- intermetallic Y<sub>3</sub>CoZn<sub>2</sub> (space group P4/mmm): DFT (PBEsol) density 6.158 g/cm³, mean distance to the nearest neighbour 2.958 Å, lattice constant a 3.425 Å, lattice constant c 10.49 Å, mean distance from the Co site to its 8 nearest neighbours 2.899 Å
- Cd5SSe4 (space group I-4): hybrid DFT (HSE06) density 5.349 g/cm³, mean distance to the nearest neighbour 2.607 Å, lattice constant a 9.630 Å, lattice constant c 6.092 Å, mean distance from Se to its 4 nearest neighbours 2.658 Å
- barium zinc oxide (space group Cmcm): DFT (r2SCAN) density 6.291 g/cm³, mean distance to the nearest neighbour 2.172 Å, lattice constant a 3.478 Å, lattice constant b 11.99 Å, lattice constant c 5.945 Å, mean distance from Ba to its 7 nearest neighbours 2.806 Å
- MgCd<sub>5</sub>Se<sub>4</sub>Te<sub>2</sub> (space group P31m): DFT (r2SCAN) density 5.262 g/cm³, mean distance to the nearest neighbour 2.662 Å, lattice constant a 7.648 Å, lattice constant c 7.211 Å, mean distance from the Cd site to its 4 nearest neighbours 2.727 Å
- CaLaMg4 (space group Immm): DFT (r2SCAN) density 2.622 g/cm³, mean distance to the nearest neighbour 3.211 Å, lattice constant a 5.345 Å, lattice constant b 7.148 Å, lattice constant c 9.158 Å, mean distance from the Mg site to its first shell of neighbours 3.324 Å
- Pt<sub>3</sub>S<sub>8</sub> (platinum sulfide) (space group R-3): DFT (r2SCAN) density 6.959 g/cm³, mean distance to the nearest neighbour 2.160 Å, lattice constant a 8.439 Å, lattice constant c 9.770 Å, mean distance from S to its 3 nearest neighbours 2.329 Å
- BaPt<sub>2</sub>P<sub>4</sub> (barium platinum phosphide) (space group Immm): DFT (r2SCAN) density 7.780 g/cm³, mean distance to the nearest neighbour 2.445 Å, lattice constant a 6.372 Å, lattice constant b 6.422 Å, lattice constant c 6.795 Å, mean distance from the Pt site to its 4 nearest neighbours 2.359 Å
- disodium diselenide (space group P-1): DFT (PBEsol) density 3.119 g/cm³, mean distance to the nearest neighbour 2.686 Å, lattice constant a 4.870 Å, lattice constant b 4.974 Å, lattice constant c 5.428 Å, mean distance from the Na site to its 5 nearest neighbours 2.951 Å; vs experiment: NaSe (Li2O2 type, P63/mmc): density 3.35 g/cm³
- intermetallic Hf<sub>3</sub>Ru<sub>2</sub>Ni (space group P4/mmm): DFT (r2SCAN) density 13.34 g/cm³, mean distance to the nearest neighbour 2.772 Å, lattice constant a 3.211 Å, lattice constant c 9.614 Å, mean distance from the Ni site to its 8 nearest neighbours 2.753 Å
- InSnAs (space group F-43m): DFT (r2SCAN) density 5.949 g/cm³, mean distance to the nearest neighbour 3.035 Å, lattice constant a 7.010 Å, mean distance from the As site to its 4 nearest neighbours 3.035 Å
- MgNi<sub>3</sub>S<sub>4</sub> (magnesium nickel sulfide) (space group P-43m): DFT (r2SCAN) density 3.978 g/cm³, mean distance to the nearest neighbour 2.273 Å, lattice constant a 5.157 Å, mean distance from the Mg site to its 4 nearest neighbours 2.325 Å
- In2PSb (space group I-42d): DFT (r2SCAN) density 5.275 g/cm³, mean distance to the nearest neighbour 2.639 Å, lattice constant a 6.236 Å, lattice constant c 12.38 Å, mean distance from P to its 4 nearest neighbours 2.579 Å
- CuGeSiP<sub>3</sub> (space group Cm): DFT (r2SCAN) density 3.854 g/cm³, mean distance to the nearest neighbour 2.249 Å, lattice constant a 12.36 Å, lattice constant b 3.731 Å, lattice constant c 5.319 Å, β of the conventional cell 115.4 °
- OsRu<sub>3</sub>Se<sub>8</sub> (osmium ruthenium selenide) (space group R-3): DFT (r2SCAN) density 8.764 g/cm³, mean distance to the nearest neighbour 2.483 Å, lattice constant a 8.444 Å, lattice constant c 10.36 Å, mean distance from Ru to its 6 nearest neighbours 2.487 Å, mean distance from Os to its 6 nearest neighbours 2.483 Å
- LuSc<sub>2</sub>N (lutetium scandium nitride) (space group R-3m): DFT (PBEsol) density 6.313 g/cm³, mean distance to the nearest neighbour 2.462 Å, lattice constant a 3.209 Å, lattice constant c 24.68 Å, mean distance from the Lu site to its 12 nearest neighbours 3.326 Å
- NaAg<sub>5</sub>Po<sub>2</sub>F<sub>2</sub> (space group I4/mmm): DFT (r2SCAN) density 8.240 g/cm³, mean distance to the nearest neighbour 2.483 Å, lattice constant a 6.727 Å, lattice constant c 9.070 Å, mean distance from Na to its 2 nearest neighbours 2.091 Å, mean distance from Ag to its 2 nearest neighbours 2.397 Å
- V3SnO8 (space group Immm): DFT (r2SCAN) density 5.339 g/cm³, mean distance to the nearest neighbour 1.909 Å, lattice constant a 6.069 Å, lattice constant b 6.384 Å, lattice constant c 6.414 Å, mean distance from Sn to its 6 nearest neighbours 2.041 Å
- intermetallic NiCu<sub>2</sub> (space group I4/mmm): DFT (r2SCAN) density 9.319 g/cm³, mean distance to the nearest neighbour 2.482 Å, lattice constant a 2.501 Å, lattice constant c 10.58 Å, mean distance from the Cu site to its 12 nearest neighbours 2.504 Å
- intermetallic Y<sub>3</sub>IrZn<sub>2</sub> (space group P4/mmm): DFT (r2SCAN) density 7.515 g/cm³, mean distance to the nearest neighbour 3.011 Å, lattice constant a 3.516 Å, lattice constant c 10.54 Å, mean distance from the Ir site to its 8 nearest neighbours 2.970 Å
- Zr<sub>2</sub>SSe<sub>2</sub>Te (space group P3m1): r2SCAN+D3(BJ) density 5.302 g/cm³, mean distance to the nearest neighbour 2.681 Å, lattice constant a 3.800 Å, lattice constant c 12.53 Å, mean distance from the Zr site to its 6 nearest neighbours 2.712 Å
- intermetallic Sr<sub>8</sub>RuPt<sub>3</sub> (space group Pm-3m): DFT (PBEsol) density 6.065 g/cm³, mean distance to the nearest neighbour 3.112 Å, lattice constant a 7.242 Å, mean distance from the Pt site to its 8 nearest neighbours 3.148 Å
- ordered AlP<sub>0.75</sub>As<sub>0.25</sub> (space group P3m1): hybrid DFT (HSE06) density 2.712 g/cm³, mean distance to the nearest neighbour 2.385 Å, lattice constant a 3.901 Å, lattice constant c 12.81 Å, mean distance from the Al site to its 4 nearest neighbours 2.394 Å
- ScMg6Y (space group P4/mmm): DFT (r2SCAN) density 2.406 g/cm³, mean distance to the nearest neighbour 3.204 Å, lattice constant a 6.488 Å, lattice constant c 4.585 Å, mean distance from the Sc site to its 12 nearest neighbours 3.220 Å
- ordered ZrSi<sub>1.75</sub>Ge<sub>0.25</sub> (space group Cm): DFT (r2SCAN) density 5.178 g/cm³, mean distance to the nearest neighbour 2.581 Å, lattice constant a 7.405 Å, lattice constant b 7.351 Å, lattice constant c 7.698 Å, β of the conventional cell 103.9 °
- TaMo<sub>2</sub>N<sub>3</sub> (tantalum molybdenum nitride) (space group R32): DFT (r2SCAN) density 11.12 g/cm³, mean distance to the nearest neighbour 2.188 Å, lattice constant a 5.015 Å, lattice constant c 8.531 Å, mean distance from Mo to its 6 nearest neighbours 2.199 Å, mean distance from Ta to its 6 nearest neighbours 2.186 Å
- ScPtCu (space group Cmcm): DFT (r2SCAN) density 10.26 g/cm³, mean distance to the nearest neighbour 2.641 Å, lattice constant a 4.205 Å, lattice constant b 9.110 Å, lattice constant c 5.131 Å, mean distance from the Pt site to its 11 nearest neighbours 2.777 Å
- intermetallic Ti<sub>3</sub>Au<sub>2</sub> (space group I4/mmm): DFT (r2SCAN) density 10.51 g/cm³, mean distance to the nearest neighbour 2.745 Å, lattice constant a 3.303 Å, lattice constant c 15.57 Å, mean distance from the Ti site to its 14 nearest neighbours 2.996 Å
- Sr<sub>2</sub>AuP (strontium gold phosphide) (space group Fm-3m): DFT (r2SCAN) density 6.304 g/cm³, mean distance to the nearest neighbour 3.255 Å, lattice constant a 7.517 Å, mean distance from the P site to its 8 nearest neighbours 3.255 Å
- intermetallic ZnAg<sub>3</sub> (space group Pm-3m): DFT (r2SCAN) density 9.790 g/cm³, mean distance to the nearest neighbour 2.857 Å, lattice constant a 4.041 Å, mean distance from the Zn site to its 12 nearest neighbours 2.857 Å
- rock-salt GaTe (space group Fm-3m), +1.5% biaxial strain in the (001) plane: DFT (PBEsol) density 6.604 g/cm³, mean distance to the nearest neighbour 2.870 Å, shortest distance from Ga to its first shell of neighbours 2.870 Å, longest distance from Ga to its first shell of neighbours 2.940 Å, strain normal to the (001) plane -0.945 %; vs experiment: unstrained GaTe (monoclinic, C2/m): density 5.44 g/cm³
- ordered Si<sub>0.2</sub>Ge<sub>0.8</sub> (space group R3m): DFT (r2SCAN) density 4.764 g/cm³, mean distance to the nearest neighbour 2.424 Å, lattice constant a 3.975 Å, lattice constant c 48.68 Å, mean distance from the Si site to its 4 nearest neighbours 2.419 Å
- ordered Sn<sub>0.25</sub>Si<sub>0.75</sub>O<sub>2</sub> (space group P3): hybrid DFT (HSE06) density 2.593 g/cm³, mean distance to the nearest neighbour 1.633 Å, lattice constant a 5.220 Å, lattice constant c 8.981 Å, mean distance from Si to its 4 nearest neighbours 1.610 Å, mean distance from Sn to its 4 nearest neighbours 1.915 Å